Li2AgSn in F-43m; PBEsol + Boltzmann transport with electron-phonon scattering (remark: the same calculation in r2SCAN missed its lab check); phonon-limited resistivity at 295 K: 8.43 μΩ cm; electron mean free path at 295 K, as ρλ over the phonon-limited resistivity: 14.2 nm
Al(EtCp) adsorbed on Al-terminated RuAl(100); rev-vdW-DF2; shortest bond from adsorbate Al to surface Ru: 2.34 Å; shortest bond from adsorbate Al to surface Al: 2.87 Å; longest C-C bond length within the adsorbate: 1.53 Å; longest Al-C bond length within the adsorbate: 2.30 Å
Cd2 Lu1 in P6/mmm; r2SCAN (remark: the lattice has imaginary phonons at 295 K in one or more functionals); lattice constant a: 4.8725 Å; lattice constant c: 3.3672 Å
β-Si3N4(0001) with 6.0 NH2 and 6.0 NH per nm², Si atom (bonded to 2 H, and to N of the surface) of intact adsorbed SiH2, coverage 0.67 per nm²; HSE06 ΔSCF on r2SCAN+rVV10 geometries (remark: not checked against measurements); core-level Si 2p3/2 binding-energy shift (relative to Si bonded to 2 H in gaseous SiH2): -5.05 eV
diamond cubic silicon in Fd-3m, Te on a lattice site, [defect] = 1×10²⁰ cm⁻³, q = +2, ignoring scattering from mobile carriers; PBEsol (partly with r2SCAN force constants) + T-matrix and Boltzmann transport (remark: the same calculation in r2SCAN missed its lab check on dopants that give free carriers); reduction of the lattice thermal conductivity at 300 K: 55 %; added thermal resistivity at 300 K: 9.3 m K/kW
dimerized 2×1 (100) surface of Si0.5Ge0.5 with one hydrogen atom chemisorbed on each dimer atom, band of the Si-H stretch of SiH bonded to three Ge (mixed with the Si-H stretch of SiH bonded to two Ge and Si; one mode per cell), in-plane cell area of 1.2 nm²; PBEsol (remark: not checked against measurements; one random arrangement of the alloy; rough, from few k-points); infrared intensity (per cell, summed over both in-plane directions): 0.2 km/mol
amorphous In-Zn-O with In:Zn = 1:3, O atom (bonded to 1 In and 3 Zn at 2.01 to 2.16 Å), defect-free, melt-quenched sample 1; HSE06 on r2SCAN geometries (remark: such values missed their lab check; a learned potential made the glass); quadrupole coupling C_Q of ¹⁷O: 2.05 MHz
O2 as a molecular interstitial in an amorphous oxide with cation composition In:Zn = 1:1, charge -1, as a superoxide ion, with O bonded to In at 2.54 Å, In at 2.56 Å, and O bonded to In at 2.33 Å, In at 2.35 Å; r2SCAN (remark: a learned potential made the glass); O-O bond length: 1.338 Å; highest harmonic wavenumber of the defect's atoms, with the host held: 1116 cm-1; mean Bader charge of that O: -0.43 e
the reaction CH2CN* → CHCN* + H* on Co(0001); harmonic transition-state theory on optB88-vdW//rev-vdW-DF2 (remark: the same calculation in rev-vdW-DF2 missed its lab check on barriers); log10 of the forward rate constant in s⁻¹ (200 °C): 4.6; log10 of the forward rate constant in s⁻¹ (300 °C): 6.1; log10 of the forward rate constant in s⁻¹ (400 °C): 7.1; log10 of the backward rate constant in s⁻¹ (300 °C, per site at unit coverages): 7.1
clean W(110) surface, reaction HfCp(NMe2)3 → C11H22HfN3* + H* (by C-H scission; HfCp(NMe2)3 = (cyclopentadienyl)tris(dimethylamido)hafnium) at a full inhibitor layer of (dimethylamino)trimethylsilane (bound by SiMe3(NMe2) → SiC5H14N* + ½ H2; 2.0 per nm²), surface cell area 1.48 nm², p = 10 Pa; transition-state theory on r2SCAN+rVV10 (remark: not checked against measurements; the inhibitors move aside, over an unknown barrier; with estimated vibrations); Arrhenius activation energy of the reaction from the adsorbed state (250 °C): 1.03 eV; log10 of the prefactor of the reaction from the adsorbed state in s⁻¹ (250 °C): 8.2; log10 of the rate constant of the reaction from the adsorbed state in s⁻¹ (250 °C): -1.7; log10 of the reverse rate constant in s⁻¹ (250 °C): 3.3; log10 of the reaction probability per collision (250 °C): -15.3
intermediate in the aqueous cleavage of the Si-Si bond of Si(OH)3-SiH3 (a cluster model of silicon) by HF, 1 further explicit water, etchant at 1 mol/L, associative path; at this point: adduct; B3LYP-D4/C-PCM; Si-Si distance (bond to the leaving group): 2.342 Å; Si-F distance (new bond): 1.698 Å; angle between the new bond and the bond to the leaving group: 97 degrees
reaction Ir(MeCp)(chd)* → Ir(chd)* + (MeCp)* on Ir(111) precovered with 1.2 (MeCp) per nm², 1.61 nm² cell, chd: 1,3-cyclohexadiene; r2SCAN+rVV10//rev-vdW-DF2 (remark: the same calculation in rev-vdW-DF2 missed its lab check on clean surfaces' barriers; the path may rise further; any barrier to entering the layer is left out; only an estimate, as no saddle converged); energy of the transition state relative to the gas-phase reactant: -0.31 eV
Hf0.5Zr0.5O2:Mg (Pca2₁, 3.12% cation-site substitution, 1.56% of O sites vacant for charge balance), (111) film, biaxial strain ε = -2%, one Zr16Hf15MgO63 quasirandom cell, lowest-lying unconstrained +P to −P path found, 32 f.u.; HSE06 on r2SCAN+rVV10 geometries; calculated band gap (at the transition state): 5.38 eV
tetragonal (P42/nmc) Hf0.25Zr0.75O2 with uncompensated vacancies on 1.56% of the O sites, stress-free, one quasi-random Zr24Hf8O63 cell; HSE06 on r2SCAN+rVV10 geometries (remark: not checked against measurements); highest filled level relative to the polar Pca21 phase's (aligned at the anions): 0.22 eV; lowest empty level relative to the polar Pca21 phase's (aligned at the anions): 0.12 eV
reaction N2* → 2 N* on Al-terminated γ-TiAl(110); r2SCAN+rVV10//rev-vdW-DF2 (remark: not checked against measurements; the slab's lower magnetic state isn't used); reaction energy (each species adsorbed separately): -3.25 eV
beta-gallium(III) oxide in C2/m, substitutional Mn impurity at the Ga site, charge +1, spin 3/2, on the Ga site with 6 O at a mean 2.00 Å, about Cs symmetry, nucleus: O with 2 Ga at 1.87 Å and 1 Mn at 1.89 Å, 1.89 Å from the atom with the most spin; DD-PBE0 on HSE06 geometries; isotropic ¹⁷O hyperfine coupling a: 1.37 MHz; axial ¹⁷O hyperfine coupling b (A∥ = a + 2b): 2.76 MHz; quadrupole coupling eQVzz/h of ¹⁷O: 7.00 MHz; net spin on the atom (in its Voronoi cell): 0.020 electrons
gaseous GeCl3(NEtMe), name: trichloro(ethylmethylamino)germane; r2SCAN-D4//ωB97X-D3(BJ) (remark: not checked against measurements); vertical ionization energy: 8.70 eV; adiabatic electron affinity: 1.52 eV; anion vertical detachment energy: 3.08 eV
a free-standing (001) film of 6 cation layers cut from polar orthorhombic (Pca21) ZrO2, polar axis c, with 1 × (F⁻ added on the positive face and H⁺ added on the negative face) per 27 Å² cell; r2SCAN+rVV10 (remark: not checked against measurements); change from the bulk in the spacing between cation layers 1 and 2 (counted from the polarization's positive face): -5.4 %; change from the bulk in the spacing between cation layers 2 and 3 (counted from the polarization's positive face): -0.9 %; change from the bulk in the spacing between cation layers 3 and 4 (counted from the polarization's positive face): -0.6 %; change from the bulk in the spacing between cation layers 4 and 5 (counted from the polarization's positive face): 0.4 %; change from the bulk in the spacing between cation layers 5 and 6 (counted from the polarization's positive face): -1.3 %
amorphous HfO2 surface with an OH density of 6.7 nm⁻², reaction [CH3O3S]* + HfCp(NMe2)3 → NMe2* + [CH3O3S]Hf(C5H5)(NMe2)2* (HfCp(NMe2)3 = (cyclopentadienyl)tris(dimethylamido)hafnium) at a full inhibitor layer of methanesulfonic acid (bound by MeSO3H + OH* → CH3SO3* + H2O; 4.2 per nm²), less one molecule per cell,, A = 1.19 nm² per cell; HSE06-D3(BJ)//r2SCAN+rVV10 (remark: not checked against measurements; from a constrained structure, not a true saddle; one patch of a glass that a learned potential made; the reference layer relaxed to a lower form); transition-state energy (relative to the separated reactants): 0.75 eV; activation barrier (from the adsorbed state): 1.80 eV
molybdenum in Im-3m, pair of C atoms occupying interstitial sites, supercell: 108 sites, separation: 2.86 Å, shared host neighbors: 2, Mo neighbors of each C: 6; RPBE on rescaled r2SCAN geometries (remark: not checked against measurements; the interaction reaches far, so further shells and periodic images may matter); binding energy (positive if they attract): 0.326 eV
low quartz (silicon dioxide), substitutional Y impurity at the Si site, N↑ − N↓ equivalent to 2 μB at q = +1 and 1 μB at q = 0; r2SCAN (remark: it has rearranged away from the named sites; the same atoms are lower as another defect; from an extrapolated curve; such barriers missed their lab check, and real ones can be far lower); classical capture barrier from the configuration-coordinate curves (hole capture at charge 0): 0.13 eV; Marcus capture barrier (hole capture at charge 0): 0.15 eV
amorphous mixed oxide of indium, gallium and zinc in the atomic proportions 1:2:1, Ga atom (neighbours O at 1.80, 1.82 and 1.86 Å; nearest metal Ga at 2.83 Å; 1.83 Å from the defect) at an O vacancy (charge +1; the missing O was bonded to 3 Ga; nearest metals Ga at 1.8 Å, Ga at 1.8 Å, Ga at 2.4 Å, Ga at 3.3 Å and Zn at 3.4 Å); LAK on r2SCAN geometries (remark: not checked against measurements; a learned potential made the glass; the isotropic part lacks core polarization; this form is never the stable one in HSE06); isotropic ⁶⁹Ga hyperfine coupling: 465 MHz; principal ⁶⁹Ga hyperfine value (smallest in size): 417 MHz; principal ⁶⁹Ga hyperfine value (middle in size): 419 MHz; principal ⁶⁹Ga hyperfine value (largest in size): 559 MHz
gaseous Ge(OH)(OiPr), name: hydroxo(isopropoxo)germanium; ωB97M-V without VV10//ωB97X-D3(BJ) (remark: not checked against measurements); mean static electronic polarizability: 11.7 Å³
Ru(cyclo[C(CHCH3)CHCHCHCHCH])/Ru(0001); r2SCAN+rVV10//rev-vdW-DF2 (remark: the same calculation in rev-vdW-DF2 missed its lab check); formation energy (against Ru(s), CH4(g) and H2(g)): 7.37 eV